{"formula": "beta-Si3N4", "case": "silver interstitial, charge -2, spin 1/2, about Cs symmetry, nucleus: N with 4 Si at 1.75 to 1.93 Å, 1.92 Å from the atom with the most spin", "xc": "r²SCAN on HSE06 geometries", "remark": "this charge is never the stable one; in a test radical the isotropic part was over 25% off the all-electron value", "¹⁴N Fermi contact hyperfine constant [MHz]": 12.9, "¹⁴N anisotropic hyperfine constant b (A∥ = a + 2b) [MHz]": 4.72}